Relaxed structures from a DFT study of the gas-phase abstraction Ru(PhEt)(chd) + F → Ru(cyclo[C(CHCH3)CHCHCHCHCH])(chd) + HF; PhEt: ethylbenzene, chd: 1,3-cyclohexadiene

They can include metastable forms and fragments. Learned potentials proposed many of the starting structures.

The reactants' complex (14 C, 1 F, 18 H and 1 Ru atoms, doublet), relaxed in ωB97X-D3(BJ):
34
pbc="F F F"
Ru -0.361 0.35 0.615
C 0.51 -2.754 -2.135
H -0.534 -2.589 -1.831
H 1.118 -2.759 -1.216
H 0.6 -3.745 -2.608
C 0.977 -1.647 -3.089
H 2.038 -1.795 -3.35
H 0.408 -1.701 -4.031
C 0.794 -0.276 -2.48
C 1.681 0.185 -1.495
H 2.55 -0.423 -1.225
C 1.477 1.418 -0.859
H 2.207 1.786 -0.134
C 0.356 2.202 -1.191
H 0.199 3.17 -0.71
C -0.529 1.746 -2.176
H -1.407 2.343 -2.437
C -0.303 0.527 -2.816
H -1.015 0.171 -3.566
C 0.907 0.539 2.276
H 1.995 0.6 2.186
C 0.08 1.688 2.175
H 0.495 2.684 1.999
C -1.33 1.391 2.109
H -1.984 2.223 1.818
C -1.944 0.389 3.079
H -2.101 0.871 4.061
H -2.94 0.106 2.706
C -1.042 -0.856 3.197
H -0.72 -1.024 4.241
H -1.593 -1.758 2.89
C 0.182 -0.708 2.302
H 0.783 -1.617 2.174
F -1.555 -0.736 -0.478
